First-principles data

With PBEsol, we obtain for 12.5 cat.% Y + 6.25 cat.% Ti co-doped tetragonal ZrO₂ (P42/nmc) with compensating O vacancies on 3.12% of O sites (stress-free, one quasi-random Zr26Y4Ti2O62 cell) (remark: the same calculation in r2SCAN+rVV10 missed its lab check; the tetragonal cell is distorted, and is tetragonal only on average; the cell is held, and may deform if free) a mean static k value at fixed strain of 35.9, a smallest principal component of the clamped static dielectric tensor of 30.4, an intermediate principal value of the clamped static dielectric tensor of 36.2 and a maximum principal value of the clamped static dielectric tensor (constant strain) of 41.2. With HSE06 on r2SCAN geometries, we obtain for an In atom (bonded to 4 O; to 5 O without the defect; 2.72 Å from the defect) at an O vacancy (charge +2; the missing O was bonded to 2 In and 1 Ga; nearest metals In at 2.1 Å, In at 2.7 Å, Ga at 3.0 Å, Ga at 3.1 Å and Ga at 3.2 Å) in amorphous In-Ga oxide (In:Ga = 1:1) (remark: such values missed their lab check, which had only other elements; a learned potential made the glass; includes a lasting rearrangement of the glass; the sign means little, as η is near 1) a C_Q(¹¹⁵In) of -256 MHz. With ωB97M-V/SMD//B3LYP-D4 with 12 explicit outer waters and a learned potential's vibrations, we obtain for the aqueous conversion of [Hg(C6H5N3)(OH)(H2O)]⁺ (T-shaped, singlet, ligand bound by 1 ring N, protonated at ring N) to [Hg(C6H5N3)(OH)(H2O)2]⁺ (seesaw, singlet, ligand bound by 1 ring N, protonated at ring N) (balanced by liquid water; ligand, in any protonation state: benzotriazole) (remark: not checked against measurements; unsure by about 10 kJ/mol) a ΔG⦵ at 25 °C of 14.0 kJ mol⁻¹. With CCSD(T)//PBE0-D3(BJ), we obtain for the gas-phase reaction SiH3(NiPr2) → SiH2(NiPr2) + H a ΔH_diss(298 K) of the bond of 372.0 kJ mol⁻¹. With r2SCAN+rVV10, we obtain for a free-standing wurtzite (P6_3mc) AlN(0001) slab with 10 cation layers (2×2 cell, with 3 × (OH⁻ added on the positive face and H⁺ added on the negative face) per 33 Å² cell) (remark: not checked against measurements) an effective coordination number (ECoN) of cation layer 1 from the positive polar face of 4.4, an effective coordination number (ECoN) of cation layer 2 from the positive polar face of 4.0, an effective coordination number (ECoN) of cation layer 3 from the positive polar face of 4.0, an effective coordination number (ECoN) of cation layer 4 from the positive polar face of 4.0, an effective coordination number (ECoN) of cation layer 5 from the positive polar face of 4.0 and an effective coordination number (ECoN) of cation layer 6 from the positive polar face of 4.0. With r2SCAN, we obtain for an In atom (bonded to 6 O at 2.09 to 2.26 Å) in amorphous multicomponent oxide with In, Ga and Zn cations in a mole ratio of 3:1:2 (defect-free, quenched sample 2) (remark: such values missed their lab check, which had only other elements; a learned potential made the glass; the sign means little, as η is near 1) a C_Q(¹¹⁵In) of 122 MHz and a quadrupole asymmetry parameter η of 0.95. With ωB97M-V//r2SCAN+rVV10 with a CCSD(T) cluster correction, we obtain for the reaction O-SiMe2(NMe2)* + HCOOH → O-SiMe2(O2CH)* + HNMe2 (co-reactant's ligand exchange; following O-H* + SiMe2(NMe2)2 → O-SiMe2(NMe2)* + HNMe2; the grafted Si is bonded to one O of the surface) on α-cristobalite SiO₂(101) with single silanols (one OH per surface Si) at 4.9 per nm² (1.63 nm² cell) (remark: not checked against measurements) an energy of adsorption before reaction, with negative values for bound states of -0.28 eV, a net reaction energy including product desorption, from separated reactants to separated products of -0.48 eV, an energy of the adsorbed products relative to the separated reactants, before desorption of -0.78 eV and an energy required to desorb the gaseous product of 0.30 eV. Calculations on Au on Ga's site in β-Ga2O3 (C2/m) (on the 4i site with 6 O neighbours at a mean 2.00 Å) with HSE06 yield a full width at half maximum of the emission band at 300 K for electron capture at charge +1 of 0.72 eV. Calculations on the gas-phase ion-pair formation e⁻ + PhOMe → C7H7O⁺ (SMILES [CH2]Oc1ccccc1) + H⁻ + e⁻ (parent molecule: anisole) with ωB97M-V//ωB97X-D3(BJ) (remark: not checked against measurements) yield a thermodynamic energy threshold E_thr at 0 K of 10.22 eV. Calculations on the gas-phase reaction PH2I → PH2 + I with CCSD(T)//PBE0-D3(BJ) yield a ΔH_diss(298 K) of the bond of 205.0 kJ mol⁻¹. Calculations on the surface reaction CH₂CHCHCHO* + O* ⟶ CH₂CHCHCO* + OH* on the Ir(211) slab with harmonic transition-state theory on RPBE//rev-vdW-DF2 (remark: a much lower path may exist) yield a log10 of the forward rate constant in site⁻¹ s⁻¹ at 200 °C and unit coverages of -13.1, a log10 of the forward rate constant in site⁻¹ s⁻¹ at 300 °C and unit coverages of -8.5, a log10 of the forward rate constant in site⁻¹ s⁻¹ at 400 °C and unit coverages of -5.3 and a log10 of the reverse rate constant in s⁻¹ at 300 °C, per site at unit coverages of -7.9. With harmonic transition-state theory on r2SCAN+rVV10//rev-vdW-DF2, we obtain for the reaction cyclo[C(C)CHCHCHCH]* + O* → cyclo[C(C)CCHCHCH]* + OH* on Rh(111) (remark: the same calculation in rev-vdW-DF2 missed its lab check on barriers; the slab's lower magnetic state isn't used) a log10 of the forward rate constant in site⁻¹ s⁻¹ at 200 °C and unit coverages of -4.7, a log10 of the forward rate constant in site⁻¹ s⁻¹ at 300 °C and unit coverages of -1.5, a log10 of the forward rate constant in site⁻¹ s⁻¹ at 400 °C and unit coverages of 0.7 and a log10 of the reverse rate constant in s⁻¹ at 300 °C, per site at unit coverages of 5.2.